DFT results

compound, space group, case, functional, remark, result
bare Ni(111), -, "O atom (in C5MoO5; bonded to C, and to Ni of the surface; one of 2 alike) of reacted Mo(CO)6 (split into C5MoO5 (on Ni) and CO (on Ni)), coverage 1.20 per nm²", r²SCAN on r²SCAN+rVV10 geometries, other products may be lower, ground-state Bader charge of O -1.12 e; Bader charge of O with the core hole (hole charge included) -0.76 e; Bader electrons gained by the adsorbate upon core-hole creation (overestimates the charge transfer) 0.90; spread of the O 1s initial-state shifts across like atoms (highest minus lowest) 0.11 eV
adsorbate-free Pt (111) facet, -, "O atom (in C5O5W; bonded to C; O-C 1.13 Å) of the adsorbed product of the step W(CO)6 → W(CO)5* + CO*, surface coverage 0.94 nm⁻²", r²SCAN on r²SCAN+rVV10 geometries, "the program warned about the relaxation's electronic state; the product may have lower forms; a charge-transfer final state, so the main line may lie higher", Bader charge of O with the core hole (hole charge included) -0.69 e; Bader electrons gained by the adsorbate upon core-hole creation (overestimates the charge transfer) 0.94
monoclinic HfO2, P21/c, "scandium–fluorine complex (Sc_{Hf}–F_{O}), charge state 0, at the O site coordinated by 3 Hf at 2.04–2.14 Å", DFT-r2SCAN, -, q_Bader(O) for one atom 2.2 Å from the defect center (lower of 2 distinct values at this distance) -1.35 e; O Bader charge averaged over 2 atoms of the type with the higher signed value among 2 types 2.2 Å from the defect center -1.29 e; Bader charge of one O atom 2.6 Å from the defect center -1.35 e; Bader charge of one O atom 2.8 Å from the defect center -1.35 e; Bader charge of one Hf atom 2.8 Å from the defect center 2.65 e; Bader charge of one Hf atom 3.1 Å from the defect center 2.65 e
"fluorinated wurtzite ZnO(10-10) slab, 11.9 F per nm²", -, "surface O atom (bonded to 4 Zn; 1.7 Å below the adsorbate-free surface's top heavy atom) beside reacted B2H6 (rearranged), surface coverage 0.75 nm⁻²", r²SCAN on r²SCAN+rVV10 geometries, "the surface is metastable, as it has a lower form; other products may be lower", ground-state Bader charge of O -1.24 e; Bader charge of O with the core hole (hole charge included) -0.78 e